Calculated properties

crystal; space group; system; method; remark; avg. 1NN radial relaxation around the defect (+ outward, − inward) [Å]; max. displacement of host atoms [Å]
In4GaAlN6; R3; neutral N vacancy (next to 1 Ga and 3 In), 24-atom cell; DFT-r2SCAN; -; -0.048; 0.212
Ge₄Si₁₁C; Pm; V(Si)⁰ defect (site 3 of 11), 32-atom cell; DFT-r2SCAN; -; 0.384; 0.653
TiAgCuAl; P4mm; V(Al)⁰ defect, 32-atom cell; DFT-r2SCAN; -; -0.069; 0.195
Ba₂Ag₃ZnAl₄; P4̄m2; V(Al)⁰ defect (site 2 of 3), 40-atom cell; DFT-r2SCAN; -; 0.096; 0.153
CuFeCl₃Br; P1; Fe(Cu)⁰ defect, 24-atom cell; DFT-PBEsol; -; -0.011; 0.069
ordered Cd₀.₈Hg₀.₂S₀.₂Se₀.₈; Imm2; V(Cd)⁰ defect (site 2 of 4), 30-atom cell; DFT-r2SCAN; -; -0.115; 0.263
TiCoAl₅; P4/mmm; Co(Al)⁰ defect (11-fold site), 28-atom cell; DFT-r2SCAN; -; -0.081; 0.322
ordered PtNiGe₁.₂₅Si₀.₇₅; Cm; Pt(Ge)⁰ defect (site 1 of 4), 32-atom cell; DFT-r2SCAN; -; 0.128; 0.423
La₄InTe₃; I4/mmm; V(Te)⁰ defect (site 1 of 2), 32-atom cell; DFT-r2SCAN; -; -0.017; 0.046
Sr₃Ta₂TiO₉; P3̄m1; V(O)⁰ defect (next to 1 Ta and 1 Ti), 30-atom cell; DFT-r2SCAN; -; -0.031; 0.111
TaSn3S7Se; P3m1; neutral S vacancy (site 5 of 7), 36-atom cell; r2SCAN+D3(BJ); -; 0.025; 0.695
Cd₇S₃SeTe₃; R3m; V(Te)⁰ defect (site 1 of 3), 42-atom cell; DFT-r2SCAN; -; -0.444; 0.710
MgCd₂Zn₄S₇; Cm; V(S)⁰ defect (site 3 of 7), 28-atom cell; DFT-HSE06; -; -0.162; 0.613
ordered MoSe₁.₅Te₀.₅; Pm; V(Mo)⁰ defect (next to 2 Mo, 5 Se and 1 Te), 24-atom cell; r2SCAN+D3(BJ); -; -0.129; 1.086
Sr₄SbP₂; I4̄2d; V(P)⁰ defect, 28-atom cell; DFT-r2SCAN; -; 0.251; 0.325
tellurium(IV) iodide; P1̄; V(I)⁰ defect (site 3 of 4), 30-atom cell; rVV10; -; -0.053; 0.228
Ca₂BiI; R3̄m; V(I)⁰ defect, 28-atom cell; DFT-r2SCAN; -; 0.003; 0.039
palladium(II) hexafluoropalladate(IV); R3̄c; V(F)⁰ defect, 32-atom cell; DFT-r2SCAN; -; -0.091; 0.138
InAl₅; P4/mmm; In(Al)⁰ defect (site 3 of 3), 54-atom cell; DFT-r2SCAN; -; 0.068; 0.102
Pt₄AuCu; P4/mmm; V(Cu)⁰ defect, 24-atom cell; DFT-r2SCAN; -; -0.033; 0.052
Ge₂TeS₂; Cc; S(Te)⁰ defect, 30-atom cell; DFT-r2SCAN; -; -0.093; 0.285
GeSb₂S₄; R3m; V(S)⁰ defect (site 1 of 4), 28-atom cell; rev-vdW-DF2; doubtful: the cell, or its vacuum, may be too small for this result; 0.094; 0.898
Ca2LaCu4Ga2; C2/m; neutral Ca vacancy, 27-atom cell; DFT-r2SCAN; -; 0.033; 0.232
ordered Ga₀.₆₂₅Al₀.₃₇₅As; P1; V(Ga)⁰ defect (site 4 of 5), 32-atom cell; DFT-r2SCAN; -; -0.134; 0.200
La3Ni2N3P2; I4/mmm; neutral N vacancy (next to 6 La), 50-atom cell; DFT-r2SCAN; -; 0.160; 0.180
La₅Co₂Ge; Fmmm; Ge(Co)⁰ defect, 32-atom cell; DFT-r2SCAN; -; 0.122; 0.694
Ba₂Au₃Cu; Fmmm; Cu(Au)⁰ defect (site 1 of 2), 36-atom cell; DFT-r2SCAN; -; -0.164; 0.171
PtS2O8; C2/m; neutral O vacancy (site 3 of 3), 33-atom cell; r2SCAN+D3(BJ); -; -0.128; 0.405
ordered Cd₀.₅Zn₀.₅Se₀.₅Te₀.₅; P1; V(Zn)⁰ defect (site 1 of 4), 32-atom cell; DFT-r2SCAN; -; -0.172; 0.283
Pd₅Cu₄; I4/mmm; Cu(Pd)⁰ defect (next to 6 Cu and 6 Pd), 27-atom cell; DFT-r2SCAN; -; -0.026; 0.093
YTi2Rh2; I4/mmm; neutral Rh vacancy, 25-atom cell; DFT-r2SCAN; -; -0.058; 0.155
Sc₂ZrPd; P4/mmm; V(Sc)⁰ defect, 32-atom cell; DFT-r2SCAN; -; 0.014; 0.194